HfO2/SiO2 on Si0.5Ge0.5(001) strained to Si, Hf atom (bonded to 6 O at 1.98 to 2.36 Å; 3.7 Å into the amorphous HfO2 from the SiO2/HfO2 interface nearest the channel's lower face) in a stack / HSE06 (remark: one small model of the interface; the alloy is an ordered stand-in) / IAO partial charge on Hf in the ground state 1.56 e
In2O3(001) (bixbyite, Ia-3) with an amorphous Al2O3 overlayer, added Hf atom (bonded to 6 O at 2.04 to 2.22 Å; 3.7 Å into the bixbyite In2O3 from the interface) at Hf on In's site with added H (charge +2; 3.6 Å into the bixbyite In2O3 from the interface) in a stack / HSE06 (remark: one small model of the interface) / IAO partial charge on Hf in the ground state 1.64 e
monoclinic HfO2(001) on amorphous SiO2, Hf atom (bonded to 6 O at 1.97 to 2.19 Å; 2.4 Å from the defect's centre; 1.2 Å into the monoclinic HfO2 from the interface) at an O vacancy (charge +2; 0.8 Å into the monoclinic HfO2 from the interface) in a stack / HSE06 (remark: one small model of the interface) / IAO partial charge on Hf in the ground state 1.58 e